Computed values

| Compound | Space group | System | Method | Surface energy [J/m2] |
|---|---|---|---|---|
| B2S2O9 | C2 | (001) surface | r²SCAN+rVV10 | 0.1 |